DFT results

## amorphous oxide of Ga and Zn in the atomic ratio 1:2, Zn atom (neighbours O at 1.91, 1.95, 2.20 and 2.27 Å; nearest metal Zn at 3.15 Å; 2.1 Å from the defect) at an O vacancy (charge +1; the missing O was bonded to 4 Zn; nearest metals Zn at 1.7 Å, Zn at 2.1 Å, Zn at 2.1 Å, Zn at 2.6 Å and Zn at 3.2 Å)
LAK on r2SCAN geometries results
remark: a learned potential made the glass; this form is never the stable one in HSE06
net s spin on the atom (in its PAW sphere): 0.026 electrons
net p spin on the atom (in its PAW sphere): 0.021 electrons
net d spin on the atom (in its PAW sphere): 0.006 electrons

## Al3Sc (space group Pm-3m), W on Sc's site at the coherent twin boundary on (111), a mirror twin
r2SCAN (VASP) results
Bader charge of W (on the site nearest the fault plane): -2.8 e
shortest W-Al distance (on the site nearest the fault plane): 2.810 Å
displacement of W off its site (on the site nearest the fault plane): 0.00 Å
Bader charge of W (far from the fault): -2.6 e
shortest W-Al distance (far from the fault): 2.829 Å
displacement of W off its site (far from the fault): 0.00 Å

## Si(001)-(2×1):H surface (termination intact outside the sites involved), band of the antisymmetric deformation of SiH3 bonded to Ge (4 modes per cell) at the reacting site after the step Si2H6(g) → SiH3* + SiH3* (at neighbouring atoms of two dimers in one row (bare Ge and bare Ge)), 2.4 nm² supercell
DFT-PBEsol results
remark: not checked against measurements; the product may have lower forms; rough, from few k-points
infrared intensity (per cell, summed over both in-plane directions): 240 km/mol

## gaseous RuF6, name: ruthenium hexafluoride
B2GP-PLYP-D3(BJ)//ωB97X-D3(BJ) results
remark: the singlet is spin-contaminated, so the true gap is probably about twice this
electronic energy of the singlet relative to the triplet: 0.31 eV